Relaxed structures from a DFT study of S on N's site at the threading edge (a-type) dislocation in AlN (P63mc)

They can include metastable forms and reference structures, such as a clean host or a free molecule. Learned potentials proposed many of the starting structures, and made any amorphous part.

The defect in the dipole's cell (Al340N339S, charge +1), relaxed in r2SCAN:
680
Lattice="26.4386 0 -0.0002 1.6211 26.9622 -0.0001 0 0 9.9566" pbc="T T T"
Al 21.005 19.034 0.027
Al 15.108 19.531 -0.001
N 8.992 9.057 1.82
N 22.227 16.179 1.835
N 23.571 19.006 1.827
N 18.904 0.21 1.906
N 22.191 0.182 1.9
N 25.471 0.247 1.9
N 2.357 0.41 1.898
N 15.579 0.378 1.9
N 5.681 0.582 1.9
N 12.267 0.562 1.902
N 8.975 0.657 1.902
N 20.561 2.827 1.897
N 23.803 2.836 1.895
N 0.63 2.924 1.897
N 17.309 2.91 1.899
N 3.945 3.089 1.898
N 14.007 3.082 1.9
N 7.305 3.296 1.901
N 10.656 3.295 1.903
N 19.001 5.521 1.893
N 22.185 5.477 1.891
N 25.376 5.515 1.892
N 2.16 5.633 1.896
N 15.793 5.644 1.898
N 5.453 5.849 1.905
N 12.51 5.862 1.906
N 8.987 6.242 1.932
N 20.661 8.183 1.882
N 23.728 8.173 1.881
N 17.618 8.289 1.884
N 26.784 8.262 1.881
N 3.344 8.45 1.878
N 14.633 8.477 1.881
N 6.22 8.739 1.855
N 11.765 8.755 1.856
N 22.202 10.868 1.873
N 25.191 10.919 1.872
N 19.22 10.954 1.875
N 1.697 11.108 1.875
N 16.285 11.153 1.879
N 4.6 11.361 1.87
N 13.382 11.386 1.872
N 7.494 11.614 1.857
N 10.488 11.622 1.857
N 20.733 13.597 1.865
N 23.689 13.562 1.861
N 17.827 13.831 1.878
N 26.604 13.762 1.871
N 3.07 14.015 1.875
N 14.913 14.049 1.878
N 5.996 14.23 1.87
N 11.986 14.246 1.872
N 8.991 14.309 1.869
N 25.092 16.392 1.863
N 19.359 16.489 1.875
N 1.538 16.672 1.876
N 16.445 16.715 1.881
N 4.48 16.873 1.876
N 13.5 16.898 1.881
N 7.478 16.979 1.876
N 10.5 16.987 1.877
N 20.992 19.083 1.87
N 26.354 19.317 1.874
N 18.068 19.35 1.885
N 2.87 19.505 1.879
N 15.097 19.543 1.89
N 5.907 19.625 1.882
N 12.054 19.647 1.886
N 8.981 19.674 1.883
S 20.475 21.784 1.883
N 24.013 21.791 1.9
N 27.357 22.035 1.893
N 16.933 22.117 1.903
N 4.165 22.201 1.892
N 7.371 22.302 1.891
N 10.554 22.324 1.892
N 13.731 22.264 1.895
N 22.167 24.502 1.92
N 25.49 24.52 1.907
N 18.79 24.645 1.912
N 2.396 24.705 1.899
N 15.472 24.819 1.904
N 5.698 24.868 1.897
N 12.204 24.944 1.899
N 8.96 24.959 1.897
Al 18.922 2.028 2.478
Al 22.187 1.989 2.477
Al 25.452 2.051 2.477
Al 2.319 2.204 2.477
Al 15.622 2.184 2.476
Al 5.654 2.386 2.477
Al 12.298 2.374 2.477
Al 8.978 2.474 2.477
Al 20.584 4.63 2.477
Al 23.789 4.634 2.477
Al 0.573 4.719 2.478
Al 17.371 4.713 2.478
Al 3.844 4.878 2.48
Al 14.11 4.878 2.48
Al 7.202 5.088 2.5
Al 10.756 5.092 2.499
Al 19.105 7.318 2.48
Al 22.192 7.273 2.479
Al 25.286 7.31 2.479
Al 1.916 7.425 2.482
Al 16.052 7.439 2.483
Al 4.913 7.615 2.484
Al 13.068 7.63 2.485
Al 7.74 7.924 2.49
Al 10.251 7.933 2.493
Al 20.688 9.972 2.478
Al 23.711 9.96 2.477
Al 17.693 10.083 2.48
Al 26.719 10.053 2.478
Al 3.234 10.246 2.477
Al 14.752 10.277 2.478
Al 6.132 10.514 2.473
Al 11.855 10.53 2.474
Al 8.993 10.756 2.471
Al 22.203 12.641 2.474
Al 19.221 12.735 2.477
Al 25.197 12.694 2.475
Al 1.692 12.899 2.475
Al 16.302 12.95 2.478
Al 4.598 13.148 2.474
Al 13.389 13.172 2.476
Al 7.512 13.364 2.477
Al 10.473 13.372 2.477
Al 23.709 15.313 2.472
Al 20.72 15.356 2.472
Al 26.616 15.543 2.474
Al 17.835 15.622 2.479
Al 3.071 15.805 2.475
Al 14.917 15.837 2.479
Al 6.006 16.003 2.477
Al 11.975 16.018 2.479
Al 8.99 16.077 2.478
Al 22.235 17.889 2.46
Al 25.052 18.158 2.469
Al 19.468 18.278 2.476
Al 1.458 18.463 2.477
Al 16.52 18.494 2.483
Al 4.424 18.656 2.477
Al 13.541 18.68 2.481
Al 7.456 18.758 2.477
Al 10.508 18.766 2.478
Al 22.601 20.522 2.467
Al 25.815 21.05 2.46
Al 18.342 21.061 2.528
Al 2.605 21.275 2.469
Al 15.262 21.324 2.472
Al 5.799 21.405 2.473
Al 12.118 21.431 2.476
Al 8.966 21.457 2.475
Al 23.855 23.612 2.475
Al 27.221 23.818 2.474
Al 17.069 23.917 2.477
Al 20.447 23.911 2.532
Al 4.088 23.986 2.474
Al 7.347 24.091 2.475
Al 10.573 24.115 2.476
Al 13.799 24.055 2.477
Al 22.182 26.329 2.477
Al 25.466 26.336 2.476
Al 2.353 26.499 2.476
Al 18.817 26.469 2.467
Al 15.504 26.626 2.476
Al 5.672 26.663 2.475
Al 12.22 26.747 2.476
Al 8.959 26.76 2.475
N 7.709 7.833 4.343
N 10.282 7.838 4.344
N 8.994 10.726 4.329
N 20.704 15.336 4.349
N 23.717 15.293 4.345
N 22.236 17.847 4.317
N 25.047 18.133 4.339
N 18.92 2.039 4.389
N 22.18 1.994 4.388
N 25.45 2.071 4.386
N 2.319 2.232 4.387
N 15.622 2.206 4.388
N 5.658 2.413 4.391
N 12.295 2.398 4.393
N 8.979 2.495 4.393
N 20.584 4.638 4.381
N 23.785 4.643 4.38
N 0.568 4.734 4.381
N 17.375 4.724 4.383
N 3.84 4.899 4.386
N 14.116 4.896 4.387
N 7.219 5.12 4.394
N 10.745 5.121 4.394
N 19.111 7.315 4.372
N 22.192 7.273 4.371
N 25.28 7.309 4.37
N 1.902 7.417 4.369
N 16.068 7.428 4.371
N 4.882 7.59 4.362
N 13.101 7.603 4.364
N 20.685 9.963 4.366
N 23.712 9.953 4.364
N 26.724 10.04 4.364
N 17.688 10.068 4.367
N 3.24 10.227 4.364
N 14.749 10.257 4.367
N 6.137 10.486 4.354
N 11.853 10.501 4.355
N 22.201 12.63 4.358
N 19.207 12.719 4.362
N 25.209 12.679 4.358
N 1.708 12.879 4.363
N 16.292 12.934 4.368
N 4.614 13.127 4.362
N 13.379 13.153 4.364
N 7.521 13.345 4.352
N 10.468 13.352 4.353
N 26.628 15.524 4.358
N 17.831 15.616 4.369
N 3.082 15.787 4.365
N 14.914 15.827 4.37
N 6.015 15.99 4.363
N 11.971 16.006 4.365
N 8.992 16.067 4.362
N 19.465 18.29 4.363
N 1.448 18.448 4.367
N 16.543 18.507 4.377
N 4.42 18.649 4.371
N 13.549 18.676 4.376
N 7.456 18.756 4.371
N 10.51 18.764 4.373
N 22.578 20.554 4.41
N 25.782 21.058 4.396
N 18.471 21.159 4.43
N 2.589 21.285 4.387
N 15.287 21.332 4.384
N 5.793 21.416 4.382
N 12.127 21.438 4.383
N 8.967 21.466 4.381
N 23.838 23.617 4.401
N 20.393 23.75 4.442
N 27.212 23.84 4.391
N 17.065 23.935 4.394
N 4.085 24.009 4.387
N 7.348 24.11 4.385
N 10.576 24.131 4.386
N 13.803 24.07 4.39
N 22.153 26.303 4.396
N 25.459 26.352 4.392
N 2.351 26.527 4.388
N 18.82 26.482 4.382
N 5.675 26.69 4.388
N 15.504 26.65 4.391
N 8.963 26.782 4.389
N 12.221 26.768 4.39
Al 5.44 5.859 4.94
Al 12.521 5.872 4.94
Al 8.986 6.301 4.861
Al 8.993 8.998 4.942
Al 18.899 0.244 4.967
Al 22.185 0.197 4.968
Al 25.477 0.278 4.965
Al 2.361 0.442 4.965
Al 15.569 0.42 4.968
Al 5.683 0.609 4.963
Al 12.257 0.594 4.965
Al 8.972 0.68 4.963
Al 17.307 2.939 4.964
Al 20.562 2.851 4.965
Al 23.804 2.857 4.964
Al 0.632 2.951 4.962
Al 3.945 3.118 4.96
Al 14.003 3.113 4.962
Al 7.304 3.325 4.955
Al 10.652 3.324 4.955
Al 19.006 5.533 4.962
Al 22.186 5.491 4.963
Al 25.373 5.528 4.961
Al 2.151 5.647 4.957
Al 15.802 5.656 4.957
Al 20.662 8.182 4.965
Al 23.728 8.172 4.964
Al 17.621 8.281 4.966
Al 26.783 8.257 4.964
Al 3.339 8.435 4.964
Al 14.64 8.461 4.965
Al 6.224 8.703 4.955
Al 11.76 8.719 4.956
Al 19.213 10.94 4.967
Al 22.201 10.858 4.966
Al 25.199 10.906 4.966
Al 1.71 11.088 4.964
Al 16.276 11.134 4.966
Al 4.614 11.337 4.962
Al 13.37 11.361 4.964
Al 7.507 11.585 4.96
Al 10.477 11.592 4.961
Al 23.697 13.543 4.966
Al 20.723 13.578 4.966
Al 26.621 13.738 4.963
Al 17.816 13.811 4.966
Al 3.089 13.99 4.963
Al 14.898 14.026 4.968
Al 6.012 14.208 4.964
Al 11.972 14.223 4.966
Al 8.991 14.291 4.964
Al 22.223 16.153 4.962
Al 25.101 16.361 4.961
Al 19.366 16.474 4.965
Al 1.55 16.647 4.966
Al 16.44 16.698 4.974
Al 4.489 16.855 4.968
Al 13.491 16.879 4.972
Al 7.481 16.967 4.967
Al 10.496 16.974 4.968
Al 23.543 18.942 4.972
Al 21.042 19.063 4.964
Al 18.097 19.339 4.999
Al 26.33 19.288 4.971
Al 2.859 19.493 4.972
Al 15.099 19.531 4.978
Al 5.903 19.621 4.97
Al 12.053 19.641 4.972
Al 8.979 19.672 4.97
Al 24.009 21.791 4.971
Al 27.353 22.049 4.971
Al 4.163 22.216 4.969
Al 16.884 22.152 4.994
Al 7.37 22.314 4.968
Al 10.551 22.334 4.969
Al 13.724 22.273 4.974
Al 22.174 24.487 4.981
Al 25.5 24.546 4.968
Al 2.401 24.735 4.968
Al 18.726 24.715 4.984
Al 5.7 24.893 4.967
Al 15.448 24.856 4.973
Al 8.959 24.979 4.966
Al 12.196 24.965 4.968
Al 19.978 22.071 5.146
N 6.22 8.738 6.834
N 11.765 8.756 6.835
N 8.992 9.057 6.799
N 4.6 11.361 6.849
N 7.494 11.614 6.835
N 10.488 11.622 6.835
N 20.733 13.603 6.843
N 23.687 13.566 6.841
N 26.604 13.76 6.849
N 5.997 14.23 6.848
N 8.991 14.309 6.847
N 22.221 16.191 6.818
N 25.094 16.387 6.839
N 23.574 18.997 6.841
N 21.001 19.189 6.823
N 18.899 0.207 6.883
N 22.178 0.167 6.88
N 25.468 0.244 6.879
N 2.356 0.409 6.877
N 15.578 0.384 6.882
N 5.68 0.582 6.878
N 12.265 0.566 6.881
N 8.974 0.657 6.88
N 20.56 2.826 6.875
N 23.799 2.831 6.874
N 0.628 2.922 6.875
N 17.309 2.91 6.877
N 3.944 3.089 6.876
N 14.007 3.084 6.879
N 7.305 3.296 6.88
N 10.655 3.296 6.881
N 19.001 5.521 6.871
N 22.184 5.477 6.869
N 25.374 5.514 6.87
N 2.159 5.633 6.875
N 15.793 5.644 6.877
N 5.453 5.849 6.883
N 12.51 5.863 6.884
N 8.987 6.242 6.911
N 20.661 8.184 6.861
N 23.728 8.173 6.86
N 17.618 8.29 6.862
N 26.784 8.262 6.86
N 3.344 8.45 6.857
N 14.634 8.478 6.859
N 22.201 10.87 6.851
N 25.19 10.92 6.851
N 19.221 10.957 6.854
N 1.697 11.107 6.854
N 16.287 11.157 6.858
N 13.383 11.387 6.851
N 17.832 13.842 6.857
N 3.07 14.014 6.853
N 14.915 14.053 6.856
N 11.987 14.246 6.85
N 19.373 16.52 6.853
N 1.538 16.672 6.855
N 16.45 16.727 6.861
N 4.48 16.873 6.854
N 13.502 16.899 6.859
N 7.479 16.979 6.854
N 10.501 16.987 6.856
N 26.351 19.312 6.853
N 18.075 19.38 6.863
N 2.869 19.505 6.858
N 15.098 19.547 6.868
N 5.907 19.624 6.86
N 12.055 19.646 6.864
N 8.981 19.673 6.862
N 23.983 21.783 6.892
N 27.347 22.03 6.88
N 16.904 22.133 6.884
N 4.163 22.2 6.872
N 7.37 22.302 6.87
N 10.554 22.324 6.872
N 13.73 22.263 6.877
N 22.15 24.459 6.882
N 25.483 24.513 6.885
N 2.393 24.703 6.878
N 18.748 24.671 6.88
N 15.462 24.827 6.883
N 5.697 24.867 6.875
N 12.202 24.944 6.878
N 8.959 24.959 6.876
N 20.098 21.985 6.981
Al 8.993 10.756 7.45
Al 23.706 15.319 7.449
Al 22.222 17.908 7.421
Al 25.053 18.149 7.448
Al 19.478 18.324 7.443
Al 22.521 20.502 7.352
Al 25.791 21.041 7.432
Al 18.424 21.138 7.439
Al 2.6 21.273 7.448
Al 23.841 23.603 7.446
Al 20.398 23.794 7.415
Al 18.922 2.025 7.455
Al 22.181 1.98 7.454
Al 25.45 2.048 7.455
Al 2.318 2.204 7.455
Al 15.622 2.186 7.457
Al 5.653 2.386 7.455
Al 12.297 2.376 7.457
Al 8.978 2.474 7.456
Al 20.583 4.628 7.456
Al 23.787 4.631 7.455
Al 0.572 4.718 7.456
Al 17.371 4.713 7.457
Al 3.844 4.878 7.459
Al 14.11 4.88 7.459
Al 7.202 5.088 7.479
Al 10.756 5.092 7.478
Al 19.106 7.319 7.459
Al 22.192 7.273 7.457
Al 25.285 7.309 7.457
Al 1.915 7.424 7.46
Al 16.053 7.44 7.461
Al 4.913 7.615 7.462
Al 13.068 7.631 7.463
Al 7.74 7.923 7.468
Al 10.251 7.934 7.471
Al 20.688 9.973 7.456
Al 23.71 9.961 7.455
Al 17.694 10.085 7.458
Al 26.718 10.053 7.456
Al 3.234 10.246 7.455
Al 14.754 10.279 7.456
Al 6.132 10.514 7.451
Al 11.856 10.531 7.452
Al 22.202 12.643 7.452
Al 19.222 12.738 7.455
Al 25.196 12.696 7.453
Al 1.692 12.898 7.453
Al 16.306 12.956 7.455
Al 4.598 13.148 7.452
Al 13.391 13.174 7.455
Al 7.512 13.364 7.455
Al 10.474 13.372 7.456
Al 20.718 15.363 7.451
Al 26.616 15.541 7.45
Al 17.843 15.638 7.454
Al 3.071 15.805 7.454
Al 14.922 15.843 7.458
Al 6.006 16.003 7.455
Al 11.977 16.019 7.458
Al 8.99 16.077 7.456
Al 1.456 18.463 7.454
Al 16.532 18.513 7.465
Al 4.423 18.656 7.455
Al 13.544 18.682 7.459
Al 7.456 18.758 7.455
Al 10.508 18.766 7.456
Al 15.268 21.326 7.465
Al 5.797 21.405 7.452
Al 12.119 21.43 7.456
Al 8.966 21.457 7.454
Al 27.215 23.815 7.451
Al 17.057 23.924 7.464
Al 4.086 23.985 7.452
Al 7.346 24.091 7.454
Al 10.572 24.115 7.455
Al 13.797 24.056 7.458
Al 22.161 26.297 7.454
Al 25.461 26.33 7.453
Al 2.351 26.497 7.454
Al 18.817 26.464 7.464
Al 15.502 26.63 7.457
Al 5.672 26.662 7.453
Al 12.219 26.748 7.455
Al 8.959 26.76 7.454
N 22.192 7.273 9.35
N 25.28 7.309 9.349
N 1.901 7.417 9.347
N 16.068 7.427 9.349
N 4.882 7.59 9.341
N 13.102 7.601 9.342
N 7.709 7.833 9.321
N 10.282 7.838 9.322
N 20.685 9.964 9.344
N 23.712 9.954 9.343
N 26.724 10.041 9.342
N 17.688 10.068 9.345
N 3.24 10.227 9.343
N 14.749 10.256 9.345
N 6.137 10.486 9.332
N 11.853 10.501 9.333
N 8.995 10.726 9.307
N 22.2 12.632 9.336
N 19.207 12.719 9.34
N 25.207 12.681 9.336
N 1.707 12.88 9.341
N 16.291 12.933 9.345
N 4.613 13.127 9.34
N 13.379 13.153 9.342
N 7.521 13.345 9.33
N 10.468 13.353 9.331
N 20.705 15.339 9.327
N 23.713 15.299 9.322
N 26.627 15.524 9.336
N 17.828 15.61 9.343
N 3.081 15.788 9.343
N 14.914 15.828 9.348
N 6.014 15.99 9.341
N 11.972 16.007 9.344
N 8.992 16.067 9.341
N 22.221 17.871 9.281
N 25.041 18.129 9.32
N 19.459 18.27 9.331
N 1.441 18.45 9.346
N 4.417 18.65 9.349
N 7.455 18.757 9.35
N 22.233 20.708 9.299
N 18.541 21.133 9.34
N 20.451 23.742 9.324
N 18.919 2.037 9.367
N 22.181 1.997 9.364
N 25.451 2.072 9.364
N 2.319 2.232 9.365
N 15.626 2.196 9.368
N 5.658 2.413 9.37
N 12.298 2.394 9.372
N 8.98 2.494 9.371
N 20.584 4.638 9.359
N 23.786 4.644 9.358
N 0.568 4.735 9.36
N 17.375 4.722 9.362
N 3.84 4.899 9.364
N 14.118 4.892 9.366
N 7.22 5.12 9.372
N 10.746 5.119 9.373
N 19.11 7.314 9.35
N 16.549 18.508 9.358
N 13.553 18.678 9.355
N 10.512 18.765 9.351
N 25.734 21.05 9.372
N 2.578 21.283 9.365
N 15.317 21.333 9.376
N 5.791 21.416 9.36
N 12.135 21.438 9.363
N 8.969 21.466 9.359
Al 20.374 21.862 9.415
N 23.832 23.635 9.379
N 27.206 23.838 9.368
N 17.091 23.923 9.381
N 4.083 24.008 9.365
N 7.348 24.11 9.364
N 10.579 24.13 9.365
N 13.811 24.068 9.369
N 22.157 26.31 9.373
N 18.833 26.45 9.379
N 25.46 26.355 9.369
N 2.351 26.526 9.366
N 15.509 26.641 9.372
N 5.675 26.689 9.367
N 8.963 26.781 9.367
N 12.223 26.766 9.369
Al 8.986 6.301 9.84
Al 18.902 0.24 9.943
Al 22.186 0.2 9.941
Al 25.478 0.279 9.943
Al 2.361 0.442 9.943
Al 15.579 0.402 9.943
Al 5.683 0.609 9.942
Al 12.261 0.588 9.943
Al 8.973 0.679 9.941
Al 17.308 2.936 9.942
Al 20.562 2.85 9.942
Al 23.804 2.858 9.941
Al 0.632 2.951 9.94
Al 3.945 3.117 9.939
Al 14.006 3.108 9.94
Al 7.305 3.324 9.933
Al 10.653 3.322 9.933
Al 19.006 5.533 9.94
Al 22.186 5.49 9.94
Al 25.373 5.529 9.939
Al 2.151 5.647 9.935
Al 15.802 5.655 9.936
Al 5.44 5.859 9.918
Al 12.522 5.87 9.918
Al 20.662 8.182 9.943
Al 23.728 8.173 9.942
Al 17.621 8.281 9.944
Al 26.783 8.258 9.942
Al 3.339 8.436 9.942
Al 14.64 8.46 9.943
Al 6.224 8.704 9.933
Al 11.761 8.718 9.935
Al 8.993 8.998 9.92
Al 19.213 10.94 9.945
Al 22.201 10.858 9.944
Al 25.198 10.907 9.944
Al 1.71 11.088 9.942
Al 16.275 11.133 9.944
Al 4.614 11.337 9.94
Al 13.37 11.361 9.942
Al 7.507 11.585 9.939
Al 10.477 11.592 9.939
Al 23.695 13.546 9.944
Al 20.724 13.579 9.945
Al 26.621 13.738 9.942
Al 17.814 13.808 9.943
Al 3.088 13.99 9.942
Al 14.898 14.026 9.945
Al 6.012 14.209 9.942
Al 11.972 14.224 9.944
Al 8.991 14.291 9.942
Al 22.22 16.164 9.937
Al 25.101 16.356 9.944
Al 19.358 16.465 9.943
Al 1.549 16.648 9.944
Al 16.442 16.698 9.949
Al 4.489 16.855 9.946
Al 13.492 16.88 9.949
Al 7.481 16.967 9.945
Al 10.496 16.975 9.947
Al 23.533 18.917 9.943
Al 18.112 19.356 9.948
Al 5.902 19.621 9.948
Al 8.979 19.672 9.948
Al 23.984 21.835 9.949
Al 27.341 22.049 9.946
Al 16.973 22.126 9.945
Al 4.16 22.215 9.946
Al 7.37 22.314 9.946
Al 10.556 22.333 9.947
Al 13.741 22.271 9.949
Al 22.154 24.495 9.943
Al 18.797 24.64 9.943
Al 25.5 24.554 9.947
Al 2.399 24.734 9.946
Al 15.466 24.842 9.949
Al 5.7 24.892 9.945
Al 8.96 24.978 9.945
Al 12.201 24.962 9.946
Al 26.321 19.286 9.953
Al 2.854 19.492 9.95
Al 12.056 19.641 9.95
